DFT results

DFT-PBEsol predicts that Bi replacing In in In3Te4 in P-43m (1 in 12) has a substitutional energy of 0.66 eV.
DFT-PBEsol predicts that the (11-20) surface of Cs3RbK2Sb2 in P3m1 (9.2 Å film) has an average nearest-neighbor distance of 3.619 Å, a height difference between the highest and lowest nuclei in the film of 7.132 Å and a shortest interatomic distance of 3.394 Å.
PET-MAD-S 1.6 (machine-learned potential) predicts that a neutral Ti vacancy in TiRh2Si in I4/mmm (32-atom cell, from the pure elements) has a defect formation enthalpy ΔH_f of 2.27 eV.
DFT-r2SCAN predicts that the neutral Al vacancy in Ti7Al6 in R-3m (52-atom cell, Ti-rich) has a defect formation enthalpy ΔH_f of 1.29 eV.
DFT-PBEsol gives Ag substituting for Ti (next to 12 Co and 4 Ti) in Ti3NbCo8 in Cm (1 in 9) (remark: doubtful: it relaxed to a cell whose proportions differ from the given one's by over 8%) a substitutional energy of 1.57 eV.
DFT-PBEsol predicts that Gd3CI3 in P2_1/m has a DOS within ~0.4 eV of E_F of 1.040 states/eV per atom, a DOS spin polarization near E_F of -74.33 % and a maximum atom-resolved spin moment of 6.955 μB.
HSE12 predicts that the (1 0 0) surface of In8Sn3 in C2/m (5.1 Å film) has a work function φ of 4.14 eV.
DFT-r2SCAN gives Al replacing Ge in NiIn2GeO6 in R3 (1 in 4) a lattice parameter a of 5.230 Å, a cell length c of 13.68 Å, an average bond length at the dopant site (6 nearest neighbors) of 1.946 Å and a change in average atomic volume of -1.200 %.
DFT-r2SCAN predicts that the neutral Rh vacancy in LaMnRhGe2 in I-4m2 (30-atom cell) has a DOS within ~0.4 eV of E_F of 0.482 states/eV per atom, a DOS spin polarization near E_F of 5.01 % and a maximum atom-resolved spin moment of 3.509 μB.
DFT-PBEsol predicts that Re replacing Ni in trirutile-type nickel tantalate (1 in 4) has a net magnetic moment of the simulation cell (spin only) of 7 μB and a maximum atom-resolved spin moment of 1.415 μB.
DFT-PBEsol predicts that the (11-20) surface of Ba2AgAuAs2 in P-6m2 (9.1 Å film) has an IP of 3.47 eV.
r2SCAN+D3(BJ)+SOC gives LaH2I in P-3m1 an electron effective mass m* of 1.01 mₑ.